LDA run on Cd3S3Se2Zn2 (space group R3m) finished: hole mass (harmonic mean over directions) = 0.244 m_e
GGA-PBEsol run on ClHNa2 (space group P4/mbm) finished: hole mass (harmonic mean over directions) = 1.042 m_e
vdW-DF-C09 run on BN (space group P6_3/mmc), +0.5% biaxial strain parallel to (0001) (remark: doubtful) finished: hole mass (harmonic mean over directions) = 1.112 m_e
GGA-PBEsol run on ZnTa2O6 (space group P42/mnm) finished: hole mass (harmonic mean over directions) = 1.870 m_e